transition-state theory on HSE06-D3(BJ) on r2SCAN+rVV10 geometries predicts that one Cl atom on free-standing monolayer h-BN with a six-atom pore (one ring) whose 6 edge atoms are each terminated by one H (remark: not checked against measurements; rough, by a factor of ten or more; no tunnelling) has a decimal logarithm of the 25 °C crossing rate in s⁻¹ over the through-sheet barrier from the as-landed state of 0.7 and a decimal logarithm of the 400 °C crossing rate in s⁻¹ over the through-sheet barrier from the as-landed state of 7.5.

transition-state theory on RPBE-D3(0) on r2SCAN+rVV10 geometries gives one He atom on defective freestanding ML 1H-MoSe2 (single Se vacancy in the top plane) (remark: not checked against measurements; rough, by a factor of ten or more; no tunnelling) a per-pore rate of crossing the membrane barrier as log₁₀(r/s⁻¹), from the free gas at 25 °C and 1 bar of -73.9 and a per-pore rate of crossing the membrane barrier as log₁₀(r/s⁻¹), from the free gas at 400 °C and 1 bar of -29.0.

transition-state theory on rev-vdW-DF2 on r2SCAN+rVV10 geometries gives one Br atom on free-standing graphene with a divacancy whose 4 rim atoms each carry one H (remark: not checked against measurements; the atom probably desorbs more easily than it passes; rough, by a factor of ten or more; no tunnelling) a decimal logarithm of the 25 °C crossing rate in s⁻¹ over the through-sheet barrier from the as-landed state of -56.9 and a decimal logarithm of the 400 °C crossing rate in s⁻¹ over the through-sheet barrier from the as-landed state of -18.8.

transition-state theory on rev-vdW-DF2 on r2SCAN+rVV10 geometries gives one Cl atom on free-standing graphene with a divacancy whose 4 rim atoms are replaced by N (remark: not checked against measurements; a lower site may be missing; the atom probably desorbs more easily than it passes; rough, by a factor of ten or more; no tunnelling) a decimal logarithm of the 25 °C crossing rate in s⁻¹ over the through-sheet barrier from the as-landed state of -34.2 and a decimal logarithm of the 400 °C crossing rate in s⁻¹ over the through-sheet barrier from the as-landed state of -8.8.

transition-state theory on RPBE-D3(0) on r2SCAN+rVV10 geometries gives atomic bromine (one atom) on free-standing pristine ML 1H-WSe2 (remark: not checked against measurements; bonds of the sheet break open; new bonds form within the sheet; the atom probably desorbs more easily than it passes; rough, by a factor of ten or more; no tunnelling) a decimal logarithm of the 25 °C crossing rate in s⁻¹ over the through-sheet barrier from the as-landed state of -125.1 and a decimal logarithm of the 400 °C crossing rate in s⁻¹ over the through-sheet barrier from the as-landed state of -49.1.

transition-state theory on HSE06-D3(BJ) on r2SCAN+rVV10 geometries predicts that one He atom on isolated single-sheet h-BN with a divacancy defect (remark: not checked against measurements; rough, by a factor of ten or more; no tunnelling) has a per-pore rate of crossing the membrane barrier as log₁₀(r/s⁻¹), from the free gas at 25 °C and 1 bar of -19.3 and a per-pore rate of crossing the membrane barrier as log₁₀(r/s⁻¹), from the free gas at 400 °C and 1 bar of -4.8.

transition-state theory on r2SCAN+rVV10 predicts that one H2 molecule on free-standing graphene with a divacancy whose 4 rim atoms each carry one H (remark: not checked against measurements; rough, by a factor of ten or more; no tunnelling) has a per-pore rate of crossing the membrane barrier as log₁₀(r/s⁻¹), from the free gas at 25 °C and 1 bar of -39.0, a log₁₀ of the preexponential factor A in s⁻¹ for crossing the membrane, per opening, from gas at 25 °C and 1 bar of 4.9, a per-pore rate of crossing the membrane barrier as log₁₀(r/s⁻¹), from the free gas at 400 °C and 1 bar of -13.4 and a log₁₀ of the preexponential factor A in s⁻¹ for crossing the membrane, per opening, from gas at 400 °C and 1 bar of 6.1.